Simulation summary

## HfO2, sheet
WC results
hole effective mass m<sub>h</sub>* harmonically averaged over directions: 1.637 m_e

## Tl<sub>3</sub>Mg [P6<sub>3</sub>/mmc]
GGA-PBE results
remark: doubtful
D(E) averaged from about 0.2 eV below to about 0.2 eV above E<sub>F</sub>: 0.483 states/eV per atom